Computed values

CH$_{2}$CHCHO* + O* → CH$_{2}$CHCO* + OH* on Ru(0001) by harmonic transition-state theory on RPBE//rev-vdW-DF2 → log10 of the forward rate constant in site⁻¹ s⁻¹ at 200 °C and unit coverages -1.7, log10 of the forward rate constant in site⁻¹ s⁻¹ at 300 °C and unit coverages 0.8, log10 of the forward rate constant in site⁻¹ s⁻¹ at 400 °C and unit coverages 2.7, 300 °C reverse rate constant per site at unit coverages, log10(k/s⁻¹) 3.9
amorphous oxide with a metal composition of In:Ga:Zn = 5:1:3, In atom (bonded to 5 O at 2.06 to 2.28 Å), pristine structure from quench run 3 by r2SCAN (remark: such values missed their lab check, which had only other elements; a learned potential made the glass) → indium-115 quadrupolar coupling C_Q -210 MHz, quadrupolar asymmetry parameter η$_{Q}$ 0.72
amorphous oxide with a metal composition of In:Ga:Zn = 1:1:4, O atom (bonded to 2 Ga and 1 Zn; 2.84 Å from the defect) at interstitial H (charge -1; as a hydroxyl; nearest metals Zn at 2.5 Å, In at 2.5 Å, Zn at 2.6 Å, Zn at 2.6 Å and In at 2.7 Å) by LAK on r²SCAN geometries (remark: such values missed their lab check; a learned potential made the glass; it may ionize in a larger cell; metals trap two of the electrons, and in HSE06 such forms are almost never as stable as charge +1; includes a lasting rearrangement of the glass) → ¹⁷O quadrupolar coupling constant C_Q 5.27 MHz
4H-SiC, B atom occupying a Si lattice site adjacent to a F atom occupying a C lattice site, 4H polytype, charge +2, on the Si site with 4 C at 1.88 to 1.89 Å and the C site with 4 Si at 1.88 to 1.90 Å, atom: B with 3 C at 1.63 to 1.64 Å, part of the defect by PBEsol ΔSCF on r²SCAN geometries (remark: such values missed their lab check, which had only other elements) → B 1s XPS chemical shift vs. B on the Si site (q = -1) 1.44 eV
transition structure for the gas-phase addition of MoOCl$_{4}$ to the OSiH$_{2}$OSiH$_{2}$OSiH$_{2}$ ring to form MoO(OSiH$_{2}$OSiH$_{2}$OSiH$_{2}$Cl)Cl$_{3}$, singlet path; second reactant: a molecular model of a siloxane ring of three Si; surface modeled: silica by ωB97X-D3(BJ) → bond-breaking Mo···Cl distance 2.63 Å, breaking-bond Mo-Cl MBO 0.54, bond-breaking Si···O distance 1.97 Å, breaking-bond Si-O MBO 0.47, r(Mo–O) for the bond being formed 2.00 Å, Mayer bond order of the developing molybdenum–oxygen bond 0.52
m-phase ZrO$_{2}$ (P21/c) containing gadolinium at 6.25% and tantalum at 6.25% of all cations, no applied stress, one SQS realization with cell contents Zr$_{28}$Gd$_{2}$Ta$_{2}$O$_{64}$ by r2SCAN (remark: not checked against measurements) → total energy difference with respect to the polar Pca2_1 polymorph -41.5 meV per formula unit
vacant O site in amorphous Ga–Zn oxide (Ga:Zn = 2:1) by HISS + transition-state theory with r²SCAN prefactors (remark: a learned potential made the glass; not checked against measurements) → sample-to-sample standard deviation of the diffusion activation energy, charge +2, 100–400 °C 0.31 eV
the gas-phase dissociative ionization e⁻ + WF(OH) → W(OH) + F⁺ + 2 e⁻ by CCSD(T)//ωB97X-D3(BJ) (remark: not checked against measurements; a ground state's spin is unsure) → thermodynamic threshold (T = 0 K) 23.61 eV